Simulation summary

Compound & Case & Method & Remark & E_seg vs. substitutional solute in bulk Ir (E_seg < 0: segregation favored) [eV] \\
\hline
Ge at the Σ5 symmetric tilt grain boundary on the (310) plane with [001] tilt axis in fcc Ir & substituting on the most compressed Ir site, one solute atom per 0.94 nm² & DFT-r2SCAN & this method missed its lab check & -0.11 \\